DFT results

compound & symmetry & method & remark & absorption index k at 193 nm \\
\hline
monoclinic In$_{2}$Ga$_{2}$Te$_{3}$S$_{3}$ & Cm, #8 & BEEF-vdW & doubtful & 2.083 \\